According to BEEF-vdW, the (001) surface of Y6AuAg5 (P2/m) (22.8 Å film) (remark: doubtful: it includes the strain energy of another functional's geometry) has a surface energy of 1.06 J/m².
According to r²SCAN, a (001)-oriented Ba2PdO3 surface (#71) (6.6 Å film) has a surface energy of 0.52 J/m².
According to r²SCAN, a (10-10)-oriented FeCo4Pt surface (#191) (3.5 Å film) has a surface energy of 2.30 J/m².
According to r²SCAN, a (100)-oriented Sr2As surface (#139) (11.9 Å film) has a surface energy of 0.49 J/m².
According to r2SCAN+rVV10, a (11-20)-oriented Be6NiZn surface (#166) (7.3 Å film) has a surface energy of 1.95 J/m².
According to GGA-PBEsol, the (100) surface of TaSi2C3 (I-4m2) (9.5 Å film) has a surface energy of 1.98 J/m².
According to HSE, a (11-20)-oriented ScPtNiGa surface (#187) (10.4 Å film) (remark: doubtful: it includes the strain energy of another functional's geometry) has a surface energy of 1.60 J/m².
At the MEAM (force field) level, the (100) surface of CoNi3 (Imm2) (7.3 Å film) shows a surface energy of 1.99 J/m².
According to r²SCAN, a (11-20)-oriented GaAl3N2P2 surface (#156) (8.7 Å film) has a surface energy of 0.46 J/m².
According to HSE, a (100)-oriented Ta3Mo surface (#139) (11.5 Å film) (remark: doubtful: it includes the strain energy of another functional's geometry) has a surface energy of 2.73 J/m².
At the DFT-LDA level, a (11-20)-oriented KLiS surface (#194) (4.2 Å film) (remark: doubtful: it includes the strain energy of another functional's geometry) shows a surface energy of 0.49 J/m².
At the HISS level, a (110)-oriented TlInF3 surface (#12) (8.4 Å film) (remark: doubtful: it includes the strain energy of another functional's geometry) shows a surface energy of 0.17 J/m².
At the HSE level, a (010)-oriented Cs2Li3At5 surface (#12) (7.2 Å film) shows a surface energy of 0.12 J/m².
At the r2SCAN+D3(BJ) level, the (100) surface of Y4CS3 (I4/mmm) (5.4 Å film) shows a surface energy of 0.90 J/m².
At the GGA-PBEsol level, the (100) surface of SrAu2Sn2 (P21/m) (9.5 Å film) shows a surface energy of 0.71 J/m².
According to HSE, a (11-20)-oriented Ti2V2CN3 surface (#166) (7.4 Å film) (remark: doubtful: it includes the strain energy of another functional's geometry) has a surface energy of 2.56 J/m².
At the HSE level, a (110)-oriented Cs2KRhCl6 surface (#225) (7.4 Å film) shows a surface energy of 0.18 J/m².
According to MACE-MPA-0 (machine-learned potential), the (100) surface of CeAgAs2 (P4/nmm) (6.1 Å film) has a surface energy of 1.06 J/m².
According to r²SCAN, the (110) surface of KO (Cmce) (9.6 Å film) has a surface energy of 0.41 J/m².
At the HSE level, a (100)-oriented Y5AsSb4 surface (#139) (6.4 Å film) (remark: doubtful: it includes the strain energy of another functional's geometry) shows a surface energy of 1.24 J/m².
According to r²SCAN, the (101) surface of FeRh3Al2 (P4/mmm) (5.6 Å film) has a surface energy of 2.51 J/m².
According to GGA-PBEsol, a (100)-oriented Ba2SbSnP surface (#11) (22.1 Å film) has a surface energy of 0.28 J/m².
At the HISS level, a (0001)-oriented TaRh3 surface (#194) (11.0 Å film) (remark: doubtful: it includes the strain energy of another functional's geometry) shows a surface energy of 2.75 J/m².
According to r2SCAN+rVV10, a (100)-oriented Zr2N2O surface (#139) (12.0 Å film) has a surface energy of 1.25 J/m².